Simulation summary

Compound, System, Theory, Remark, Result
gas-phase reaction BHEt2 → BEt2 + H, -, a collision-limit estimate on ωB97M(2)//PBE0-D3(BJ), not checked against measurements, common logarithm of an upper bound on the high-pressure-limit rate constant in s⁻¹ at 200 °C -31.2; common logarithm of an upper bound on the high-pressure-limit rate constant in s⁻¹ at 300 °C -22.8; common logarithm of an upper bound on the high-pressure-limit rate constant in s⁻¹ at 400 °C -16.9
gas-phase reaction Nb(NMe2)5 → Nb(NMe2)4 + NMe2, -, a collision-limit estimate on ωB97M-V//PBE0-D3(BJ), not checked against measurements, common logarithm of an upper bound on the high-pressure-limit rate constant in s⁻¹ at 200 °C -2.0; common logarithm of an upper bound on the high-pressure-limit rate constant in s⁻¹ at 300 °C 1.8; common logarithm of an upper bound on the high-pressure-limit rate constant in s⁻¹ at 400 °C 4.5
gas-phase reaction ScCl2(NEtMe) → ScCl2 + NEtMe, -, a collision-limit estimate on ωB97M(2)//PBE0-D3(BJ), not checked against measurements, common logarithm of an upper bound on the high-pressure-limit rate constant in s⁻¹ at 200 °C -22.4; common logarithm of an upper bound on the high-pressure-limit rate constant in s⁻¹ at 300 °C -15.1; common logarithm of an upper bound on the high-pressure-limit rate constant in s⁻¹ at 400 °C -10.0
gas-phase reaction Sc(SiMe3)3 → Sc(SiMe3)2 + SiMe3, -, a collision-limit estimate on CCSD(T)//PBE0-D3(BJ), not checked against measurements; a large T1 diagnostic, common logarithm of an upper bound on the high-pressure-limit rate constant in s⁻¹ at 200 °C -4.4; common logarithm of an upper bound on the high-pressure-limit rate constant in s⁻¹ at 300 °C -0.1; common logarithm of an upper bound on the high-pressure-limit rate constant in s⁻¹ at 400 °C 2.9
gas-phase reaction CrO2H2 → CrO2H + H, -, a collision-limit estimate on CCSD(T)//PBE0-D3(BJ), not checked against measurements; a large T1 diagnostic; the program warned about an electronic state, common logarithm of an upper bound on the high-pressure-limit rate constant in s⁻¹ at 200 °C -8.6; common logarithm of an upper bound on the high-pressure-limit rate constant in s⁻¹ at 300 °C -4.1; common logarithm of an upper bound on the high-pressure-limit rate constant in s⁻¹ at 400 °C -1.0
gas-phase reaction Ta(NEt)(NH2)3 → Ta(NEt)(NH2)2 + NH2, -, a collision-limit estimate on PBE0-D3(BJ), not checked against measurements, common logarithm of an upper bound on the high-pressure-limit rate constant in s⁻¹ at 200 °C -27.7; common logarithm of an upper bound on the high-pressure-limit rate constant in s⁻¹ at 300 °C -19.8; common logarithm of an upper bound on the high-pressure-limit rate constant in s⁻¹ at 400 °C -14.3
gas-phase reaction NbHCl4 → NbCl4 + H, -, a collision-limit estimate on ωB97M-V//PBE0-D3(BJ), not checked against measurements, common logarithm of an upper bound on the high-pressure-limit rate constant in s⁻¹ at 200 °C -3.4; common logarithm of an upper bound on the high-pressure-limit rate constant in s⁻¹ at 300 °C 0.1; common logarithm of an upper bound on the high-pressure-limit rate constant in s⁻¹ at 400 °C 2.5
the gas-phase reaction Ga(NMe2) → Ga + NMe2, -, a collision-limit estimate on ωB97M-V//PBE0-D3(BJ), not checked against measurements, common logarithm of an upper bound on the high-pressure-limit rate constant in s⁻¹ at 200 °C -16.3; common logarithm of an upper bound on the high-pressure-limit rate constant in s⁻¹ at 300 °C -10.5; common logarithm of an upper bound on the high-pressure-limit rate constant in s⁻¹ at 400 °C -6.5
the gas-phase reaction Bi(iPr)Cl2 → BiCl2 + iPr, -, a collision-limit estimate on ωB97M-V//PBE0-D3(BJ), not checked against measurements, common logarithm of an upper bound on the high-pressure-limit rate constant in s⁻¹ at 200 °C -1.2; common logarithm of an upper bound on the high-pressure-limit rate constant in s⁻¹ at 300 °C 2.4; common logarithm of an upper bound on the high-pressure-limit rate constant in s⁻¹ at 400 °C 5.0
gas-phase reaction Ge(tfac)2 → Ge(tfac) + tfac, tfac: trifluoroacetylacetonato, a collision-limit estimate on ωB97M(2)//PBE0-D3(BJ), not checked against measurements, common logarithm of an upper bound on the high-pressure-limit rate constant in s⁻¹ at 200 °C -16.8; common logarithm of an upper bound on the high-pressure-limit rate constant in s⁻¹ at 300 °C -10.1; common logarithm of an upper bound on the high-pressure-limit rate constant in s⁻¹ at 400 °C -5.5
the gas-phase reaction Ti(NMe2)2(OiPr)2 → Ti(NMe2)(OiPr)2 + NMe2, -, a collision-limit estimate on ωB97M(2)//PBE0-D3(BJ), not checked against measurements, common logarithm of an upper bound on the high-pressure-limit rate constant in s⁻¹ at 200 °C -14.1; common logarithm of an upper bound on the high-pressure-limit rate constant in s⁻¹ at 300 °C -8.1; common logarithm of an upper bound on the high-pressure-limit rate constant in s⁻¹ at 400 °C -3.9
gas-phase reaction Ag(hfac)(PMe3) → Ag(hfac) + PMe3, hfac: hexafluoroacetylacetonato, a collision-limit estimate on CCSD(T)//PBE0-D3(BJ), not checked against measurements, common logarithm of an upper bound on the high-pressure-limit rate constant in s⁻¹ at 200 °C -1.0; common logarithm of an upper bound on the high-pressure-limit rate constant in s⁻¹ at 300 °C 2.3; common logarithm of an upper bound on the high-pressure-limit rate constant in s⁻¹ at 400 °C 4.7
gas-phase reaction Cu(nacnac)(CO) → Cu(nacnac) + CO, "nacnac: N,N'-dimethyl-2,4-pentanediiminato", a collision-limit estimate on CCSD(T)//PBE0-D3(BJ), not checked against measurements, common logarithm of an upper bound on the high-pressure-limit rate constant in s⁻¹ at 200 °C 4.0; common logarithm of an upper bound on the high-pressure-limit rate constant in s⁻¹ at 300 °C 6.4; common logarithm of an upper bound on the high-pressure-limit rate constant in s⁻¹ at 400 °C 8.1
gas-phase reaction TeH(OEt) → TeH + OEt, -, a collision-limit estimate on PBE0-D3(BJ), not checked against measurements; spin-orbit coupling is treated only roughly, common logarithm of an upper bound on the high-pressure-limit rate constant in s⁻¹ at 200 °C -2.8; common logarithm of an upper bound on the high-pressure-limit rate constant in s⁻¹ at 300 °C 0.8; common logarithm of an upper bound on the high-pressure-limit rate constant in s⁻¹ at 400 °C 3.3
the gas-phase reaction WF4 → WF3 + F, -, a collision-limit estimate on ωB97M-V//PBE0-D3(BJ), not checked against measurements, common logarithm of an upper bound on the high-pressure-limit rate constant in s⁻¹ at 200 °C -39.7; common logarithm of an upper bound on the high-pressure-limit rate constant in s⁻¹ at 300 °C -29.7; common logarithm of an upper bound on the high-pressure-limit rate constant in s⁻¹ at 400 °C -22.7
the gas-phase reaction TiCl3(dmae) → TiCl3 + dmae, dmae: 2-dimethylaminoethoxo, a collision-limit estimate on r2SCAN-D4//PBE0-D3(BJ), not checked against measurements, common logarithm of an upper bound on the high-pressure-limit rate constant in s⁻¹ at 200 °C -25.1; common logarithm of an upper bound on the high-pressure-limit rate constant in s⁻¹ at 300 °C -17.1; common logarithm of an upper bound on the high-pressure-limit rate constant in s⁻¹ at 400 °C -11.5
gas-phase reaction Pd(OAc)2 → Pd(OAc) + OAc, -, a collision-limit estimate on ωB97M(2)//PBE0-D3(BJ), not checked against measurements, common logarithm of an upper bound on the high-pressure-limit rate constant in s⁻¹ at 200 °C -18.5; common logarithm of an upper bound on the high-pressure-limit rate constant in s⁻¹ at 300 °C -11.6; common logarithm of an upper bound on the high-pressure-limit rate constant in s⁻¹ at 400 °C -6.8
gas-phase reaction BCl2(NHtBu) → BCl2 + NHtBu, -, a collision-limit estimate on CCSD(T)//PBE0-D3(BJ), not checked against measurements, common logarithm of an upper bound on the high-pressure-limit rate constant in s⁻¹ at 200 °C -39.3; common logarithm of an upper bound on the high-pressure-limit rate constant in s⁻¹ at 300 °C -28.9; common logarithm of an upper bound on the high-pressure-limit rate constant in s⁻¹ at 400 °C -21.6
gas-phase reaction MnCp(CO)2(NMe3) → MnCp(CO)2 + NMe3, -, a collision-limit estimate on PBE0-D3(BJ), not checked against measurements; a ground state's spin is unsure, common logarithm of an upper bound on the high-pressure-limit rate constant in s⁻¹ at 200 °C 10.2; common logarithm of an upper bound on the high-pressure-limit rate constant in s⁻¹ at 300 °C 12.0
gas-phase reaction PH2(NHtBu) → PH2 + NHtBu, -, a collision-limit estimate on PBE0-D3(BJ), not checked against measurements, common logarithm of an upper bound on the high-pressure-limit rate constant in s⁻¹ at 200 °C -13.2; common logarithm of an upper bound on the high-pressure-limit rate constant in s⁻¹ at 300 °C -7.6; common logarithm of an upper bound on the high-pressure-limit rate constant in s⁻¹ at 400 °C -3.6
gas-phase reaction GeI3 → GeI2 + I, -, a collision-limit estimate on ωB97M(2)//PBE0-D3(BJ), not checked against measurements, common logarithm of an upper bound on the high-pressure-limit rate constant in s⁻¹ at 200 °C 5.3; common logarithm of an upper bound on the high-pressure-limit rate constant in s⁻¹ at 300 °C 7.2; common logarithm of an upper bound on the high-pressure-limit rate constant in s⁻¹ at 400 °C 8.6
gas-phase reaction Si(NMe2)3(NEt2) → Si(NMe2)3 + NEt2, -, a collision-limit estimate on r2SCAN-D4//PBE0-D3(BJ), not checked against measurements, common logarithm of an upper bound on the high-pressure-limit rate constant in s⁻¹ at 200 °C -18.9; common logarithm of an upper bound on the high-pressure-limit rate constant in s⁻¹ at 300 °C -11.9; common logarithm of an upper bound on the high-pressure-limit rate constant in s⁻¹ at 400 °C -7.0
the gas-phase reaction [InMe2F]2 → 2 InMe2F, -, a collision-limit estimate on PBE0-D3(BJ), not checked against measurements, common logarithm of an upper bound on the high-pressure-limit rate constant in s⁻¹ at 200 °C -1.4; common logarithm of an upper bound on the high-pressure-limit rate constant in s⁻¹ at 300 °C 2.1; common logarithm of an upper bound on the high-pressure-limit rate constant in s⁻¹ at 400 °C 4.5
the gas-phase reaction Hf(NMe2)3(SH) → Hf(NMe2)3 + SH, -, a collision-limit estimate on ωB97M-V//PBE0-D3(BJ), not checked against measurements, common logarithm of an upper bound on the high-pressure-limit rate constant in s⁻¹ at 200 °C -29.7; common logarithm of an upper bound on the high-pressure-limit rate constant in s⁻¹ at 300 °C -21.5; common logarithm of an upper bound on the high-pressure-limit rate constant in s⁻¹ at 400 °C -15.7
gas-phase reaction RhCl2 → RhCl + Cl, -, a collision-limit estimate on ωB97M-V//PBE0-D3(BJ), "not checked against measurements; unsure, as CCSD(T) disagrees; spin-orbit coupling is treated only roughly", common logarithm of an upper bound on the high-pressure-limit rate constant in s⁻¹ at 200 °C -16.9; common logarithm of an upper bound on the high-pressure-limit rate constant in s⁻¹ at 300 °C -11.0; common logarithm of an upper bound on the high-pressure-limit rate constant in s⁻¹ at 400 °C -6.9
gas-phase reaction RhI3 → RhI2 + I, -, a collision-limit estimate on ωB97M-V//PBE0-D3(BJ), "not checked against measurements; unsure, as CCSD(T) disagrees; a ground state's spin is unsure", common logarithm of an upper bound on the high-pressure-limit rate constant in s⁻¹ at 200 °C 0.5; common logarithm of an upper bound on the high-pressure-limit rate constant in s⁻¹ at 300 °C 3.3; common logarithm of an upper bound on the high-pressure-limit rate constant in s⁻¹ at 400 °C 5.2
the gas-phase reaction ZrCl3(hfac) → ZrCl3 + hfac, hfac: hexafluoroacetylacetonato, a collision-limit estimate on PBE0-D3(BJ), not checked against measurements, common logarithm of an upper bound on the high-pressure-limit rate constant in s⁻¹ at 200 °C -32.8; common logarithm of an upper bound on the high-pressure-limit rate constant in s⁻¹ at 300 °C -23.5; common logarithm of an upper bound on the high-pressure-limit rate constant in s⁻¹ at 400 °C -16.9
the gas-phase reaction AlMe2(acac) → AlMe2 + acac, acac: acetylacetonato, a collision-limit estimate on ωB97M-V//PBE0-D3(BJ), not checked against measurements, common logarithm of an upper bound on the high-pressure-limit rate constant in s⁻¹ at 200 °C -43.3; common logarithm of an upper bound on the high-pressure-limit rate constant in s⁻¹ at 300 °C -32.1; common logarithm of an upper bound on the high-pressure-limit rate constant in s⁻¹ at 400 °C -24.3
the gas-phase reaction GaF3(SMe2) → GaF3 + Me2S, -, a collision-limit estimate on PBE0-D3(BJ), not checked against measurements, common logarithm of an upper bound on the high-pressure-limit rate constant in s⁻¹ at 200 °C 3.3; common logarithm of an upper bound on the high-pressure-limit rate constant in s⁻¹ at 300 °C 5.8; common logarithm of an upper bound on the high-pressure-limit rate constant in s⁻¹ at 400 °C 7.5
the gas-phase reaction Si(OMe)3(OEt) → Si(OMe)3 + OEt, -, a collision-limit estimate on CCSD(T)//PBE0-D3(BJ), not checked against measurements, common logarithm of an upper bound on the high-pressure-limit rate constant in s⁻¹ at 200 °C -37.9; common logarithm of an upper bound on the high-pressure-limit rate constant in s⁻¹ at 300 °C -27.8; common logarithm of an upper bound on the high-pressure-limit rate constant in s⁻¹ at 400 °C -20.6
gas-phase reaction AlCl2(NEt2) → AlCl2 + NEt2, -, a collision-limit estimate on ωB97M-V//PBE0-D3(BJ), not checked against measurements, common logarithm of an upper bound on the high-pressure-limit rate constant in s⁻¹ at 200 °C -23.2; common logarithm of an upper bound on the high-pressure-limit rate constant in s⁻¹ at 300 °C -15.7; common logarithm of an upper bound on the high-pressure-limit rate constant in s⁻¹ at 400 °C -10.5
gas-phase reaction W(nPr)F5 → WF5 + nPr, -, a collision-limit estimate on ωB97M(2)//PBE0-D3(BJ), not checked against measurements, common logarithm of an upper bound on the high-pressure-limit rate constant in s⁻¹ at 200 °C -1.5; common logarithm of an upper bound on the high-pressure-limit rate constant in s⁻¹ at 300 °C 2.4; common logarithm of an upper bound on the high-pressure-limit rate constant in s⁻¹ at 400 °C 5.1